HfTiO4 (space group R-3m) (at 15 GPa) was studied in PBEsol, where its directional harmonic mean hole mass ⟨1/mh*⟩⁻¹ equals 0.641 mₑ.

tetragonal Co2OS (space group P-4m2, no. 115) (ferromagnetic configuration) was studied in PBE+U, where its magnetic moment per atom equals 1.07 Bohr magnetons per atom.

CaBe2Ge2-type As2Pt2Sr (biaxially strained by -2.4% in the (100) plane, cell otherwise fixed) was studied in WC, where its average DOS within approximately ±0.2 eV of the Fermi level equals 0.540 states/eV per atom.

Within MACE-MPA-0 (machine-learned potential), monoclinic Cd3Mn3O8 (space group C2/m, no. 12) (-0.75% axial strain in the [010] direction) is found to have a total energy per atom referenced to zero strain of 0.238 meV per atom and a σ_uniaxial (tensile > 0) of -0.802 GPa.